First-principles data

With ωB97M-V//PBE0-D3(BJ), we obtain for the gas-phase reaction V(vinyl)4 → V(vinyl)3 + vinyl (remark: not checked against measurements) a bond dissociation enthalpy (BDE) at 298 K of 201.5 kJ mol⁻¹, a reaction free energy at 298 K and 1 bar of 151 kJ mol⁻¹, a reaction free energy at 500 K and 1 bar of 115 kJ mol⁻¹ and a reaction free energy at 700 K and 1 bar of 79 kJ mol⁻¹.
With ωB97M-V//PBE0-D3(BJ), we obtain for the gas-phase reaction Sc(nPr)Cl2 → ScCl2 + nPr (remark: not checked against measurements) a bond dissociation enthalpy (BDE) at 298 K of 279.0 kJ mol⁻¹, a reaction free energy at 298 K and 1 bar of 224 kJ mol⁻¹, a reaction free energy at 500 K and 1 bar of 185 kJ mol⁻¹ and a reaction free energy at 700 K and 1 bar of 147 kJ mol⁻¹.
With CCSD(T)//PBE0-D3(BJ), we obtain for the gas-phase reaction AlCl(OiPr)2 → Al(OiPr)2 + Cl (remark: not checked against measurements) a bond dissociation enthalpy (BDE) at 298 K of 495.8 kJ mol⁻¹.
With r2SCAN-D4//PBE0-D3(BJ), we obtain for the gas-phase reaction Ag(dmp) → Ag + dmp (dmp: 3-dimethylaminopropyl) (remark: not checked against measurements) a bond dissociation enthalpy (BDE) at 298 K of 168.8 kJ mol⁻¹.
With PBE0-D3(BJ), we obtain for the gas-phase reaction BH3(OH2) → BH3 + H2O (remark: this method missed its lab check) a bond dissociation enthalpy (BDE) at 298 K of 59.0 kJ mol⁻¹ and a ΔS(298 K, 1 bar) for the reaction of 123 J/(mol K).
With CCSD(T)//PBE0-D3(BJ), we obtain for the gas-phase reaction BiH → Bi + H (remark: not checked against measurements; spin-orbit coupling is treated only roughly) a bond dissociation enthalpy (BDE) at 298 K of 206.6 kJ mol⁻¹.
Calculations on the gas-phase reaction InBr3(NH2Me) → InBr3 + MeNH2 with ωB97M-V//PBE0-D3(BJ) (remark: this method missed its lab check) yield a bond dissociation enthalpy (BDE) at 298 K of 128.1 kJ mol⁻¹, a reaction free energy at 298 K and 1 bar of 83 kJ mol⁻¹, a reaction free energy at 500 K and 1 bar of 51 kJ mol⁻¹ and a reaction free energy at 700 K and 1 bar of 19 kJ mol⁻¹.
Calculations on the gas-phase reaction ZnCpCl → ZnCl + Cp with ωB97M(2)//PBE0-D3(BJ) (remark: not checked against measurements) yield a bond dissociation enthalpy (BDE) at 298 K of 298.3 kJ mol⁻¹.
Calculations on the gas-phase reaction ScCp2(vinyl) → ScCp2 + vinyl with CCSD(T)//PBE0-D3(BJ) (remark: not checked against measurements) yield a bond dissociation enthalpy (BDE) at 298 K of 314.5 kJ mol⁻¹.
Calculations on the gas-phase reaction CoCl2(py) → CoCl2 + pyridine (py: pyridine) with PBE0-D3(BJ) (remark: this method missed its lab check) yield a bond dissociation enthalpy (BDE) at 298 K of 124.4 kJ mol⁻¹ and a ΔS(298 K, 1 bar) for the reaction of 143 J/(mol K).
Calculations on the gas-phase reaction CI4 → CI3 + I with r2SCAN-D4//PBE0-D3(BJ) yield a bond dissociation enthalpy (BDE) at 298 K of 128.2 kJ mol⁻¹.
With r2SCAN-D4//PBE0-D3(BJ), we obtain for the gas-phase reaction AlH3(NEtMe2) → AlH3 + NEtMe2 (remark: this method missed its lab check) a bond dissociation enthalpy (BDE) at 298 K of 136.6 kJ mol⁻¹.
With ωB97M-V//PBE0-D3(BJ), we obtain for the gas-phase reaction GaCl2(NMe2) → GaCl2 + NMe2 (remark: not checked against measurements) a bond dissociation enthalpy (BDE) at 298 K of 306.5 kJ mol⁻¹, a reaction free energy at 298 K and 1 bar of 250 kJ mol⁻¹, a reaction free energy at 500 K and 1 bar of 211 kJ mol⁻¹ and a reaction free energy at 700 K and 1 bar of 173 kJ mol⁻¹.
With r2SCAN-D4//PBE0-D3(BJ), we obtain for the gas-phase reaction Rh(C5Me5)(chd) → Rh(C5Me5) + chd (chd: 1,3-cyclohexadiene) (remark: not checked against measurements) a bond dissociation enthalpy (BDE) at 298 K of 359.2 kJ mol⁻¹.
With CCSD(T)//PBE0-D3(BJ), we obtain for the gas-phase reaction SiCl3(NCO) → SiCl3 + NCO (remark: not checked against measurements) a bond dissociation enthalpy (BDE) at 298 K of 493.8 kJ mol⁻¹.
Calculations on the gas-phase reaction SiF3Cl → SiF3 + Cl with r2SCAN-D4//PBE0-D3(BJ) yield a bond dissociation enthalpy (BDE) at 298 K of 480.1 kJ mol⁻¹.
Calculations on the gas-phase reaction RuCl2 → RuCl + Cl with r2SCAN-D4//PBE0-D3(BJ) (remark: not checked against measurements; spin-orbit coupling is treated only roughly) yield a bond dissociation enthalpy (BDE) at 298 K of 423.4 kJ mol⁻¹.
With r2SCAN-D4//PBE0-D3(BJ), we obtain for the gas-phase reaction SnF4(NH3) → SnF4 + NH3 (remark: not checked against measurements) a bond dissociation enthalpy (BDE) at 298 K of 120.3 kJ mol⁻¹.
With CCSD(T)//PBE0-D3(BJ), we obtain for the gas-phase reaction In(OMe)3 → In(OMe)2 + OMe (remark: not checked against measurements) a bond dissociation enthalpy (BDE) at 298 K of 286.1 kJ mol⁻¹.
With ωB97M-V//PBE0-D3(BJ), we obtain for the gas-phase reaction ZnH(NEt2) → ZnH + NEt2 (remark: not checked against measurements; unsure, as CCSD(T) disagrees) a bond dissociation enthalpy (BDE) at 298 K of 298.3 kJ mol⁻¹, a reaction free energy at 298 K and 1 bar of 249 kJ mol⁻¹, a reaction free energy at 500 K and 1 bar of 216 kJ mol⁻¹ and a reaction free energy at 700 K and 1 bar of 184 kJ mol⁻¹.
Calculations on the gas-phase reaction GaF3(AsH3) → GaF3 + AsH3 with CCSD(T)//PBE0-D3(BJ) yield a bond dissociation enthalpy (BDE) at 298 K of 68.6 kJ mol⁻¹.
With CCSD(T)//PBE0-D3(BJ), we obtain for the gas-phase reaction Si(nPr)(NMe2)3 → Si(NMe2)3 + nPr a bond dissociation enthalpy (BDE) at 298 K of 372.9 kJ mol⁻¹.
With PBE0-D3(BJ), we obtain for the gas-phase reaction HfCl4(NHMe2) → HfCl4 + HNMe2 (remark: not checked against measurements) a bond dissociation enthalpy (BDE) at 298 K of 103.8 kJ mol⁻¹ and a ΔS(298 K, 1 bar) for the reaction of 161 J/(mol K).
Calculations on the gas-phase reaction GeCl4(thf) → GeCl4 + THF (thf: tetrahydrofuran) with ωB97M(2)//PBE0-D3(BJ) (remark: not checked against measurements; a ligand is only loosely held) yield a bond dissociation enthalpy (BDE) at 298 K of 17.1 kJ mol⁻¹.